Computed values

According to VASP (PBE), a 2H-SiC layer (8 µm, 3e16 cm⁻³ doping) has a breakdown voltage VB of 332 V and an ionization threshold energy of holes of 3.66 eV.

According to VASP (mBJ), 4 µm of 2H-C, doped to 1e16 cm⁻³ has a breakdown voltage VB of 1160 V and an electron drift velocity at breakdown of 1.45 10⁷ cm/s.